r2SCAN+rVV10 gives the reaction HfCl4 → HfCl3* + Cl* at a full inhibitor layer of dichlorodimethylsilane (bound by SiMe2Cl2 + H* → SiC2H6Cl* + HCl; 3.3 per nm²), less one molecule per cell, on amorphous HfO2 surface with an OH density of 6.7 nm⁻² (1.19 nm² of surface per supercell) (remark: an unconfirmed saddle; one patch of a glass that a learned potential made) a reacting Hf–O bond distance at the saddle point of 2.12 Å, a smaller reactive Cl-Hf separation at the transition state of 2.54 Å and a reacting Cl-Hf distance at the transition state (longer of two) of 3.31 Å.